Computed values

HSE06 hybrid DFT predicts that rhombohedral CrF₆Mo (R3̄) has a calculated minimum direct band gap of 4.08 eV.